Simulation summary

When Lu15In4HfN20 (space group R3m) (compare: mixture) is calculated with RPBE against the same mixture relaxed again, the energy in RPBE above the mixture of its competing phases is 57 meV per atom.
We ran RPBE against the same mixture relaxed again on FeCoAs (space group #189) (compare: mixture) and found that its energy in RPBE above the mixture of its competing phases is 74 meV per atom.
We ran RPBE against the same mixture relaxed again on Sc₂CuSi (space group #38) (compare: mixture) and found that its energy in RPBE above the mixture of its competing phases is 40 meV per atom.
We ran RPBE against the same mixture relaxed again on Hf(CN2)2 (space group P42/mnm) (compare: mixture) and found that its energy in RPBE above the mixture of its competing phases is 68 meV per atom.
When Mn₃AlC (space group #221) (compare: mixture) is calculated with RPBE against the same mixture relaxed again, the energy in RPBE above the mixture of its competing phases is -26 meV per atom.
When NbPtAl (space group #216) (compare: mixture) is calculated with RPBE against the same mixture relaxed again, the energy in RPBE above the mixture of its competing phases is 43 meV per atom.
We ran RPBE against the same mixture relaxed again on TcTe₇S₄O₂₇F (space group #1) (compare: mixture) and found that its energy in RPBE above the mixture of its competing phases is 41 meV per atom.
We ran RPBE against the same mixture relaxed again on Ti2BO (space group Cmcm) (compare: mixture) and found that its energy in RPBE above the mixture of its competing phases is 36 meV per atom.
When Ba₃In₂N₄ (space group #15) (compare: mixture) is calculated with RPBE against the same mixture relaxed again, the energy in RPBE above the mixture of its competing phases is 298 meV per atom.
When Mn₁₅FeV₄N₂₀ (space group #83) (compare: mixture) is calculated with RPBE against the same mixture relaxed again, the energy in RPBE above the mixture of its competing phases is 66 meV per atom.
We ran RPBE against the same mixture relaxed again on PrNiRhAs₂ (space group #129) (compare: mixture) and found that its energy in RPBE above the mixture of its competing phases is -37 meV per atom.
We ran RPBE against the same mixture relaxed again on CsNi₂Te₃ (space group #166) (compare: mixture) and found that its energy in RPBE above the mixture of its competing phases is -14 meV per atom.
We ran RPBE against the same mixture relaxed again on Ta8CuAu3 (space group Pmmm) (compare: mixture) and found that its energy in RPBE above the mixture of its competing phases is 30 meV per atom.
When CuMo2N3 (space group P-6m2) (compare: mixture) is calculated with RPBE against the same mixture relaxed again, the energy in RPBE above the mixture of its competing phases is 66 meV per atom.
When MgZrAs₂ (space group #186) (compare: mixture) is calculated with RPBE against the same mixture relaxed again, the energy in RPBE above the mixture of its competing phases is 26 meV per atom.
When Cs₂Ba₂₅Ti₂O₂₈ (space group #99) (compare: mixture) is calculated with RPBE against the same mixture relaxed again, the energy in RPBE above the mixture of its competing phases is 38 meV per atom.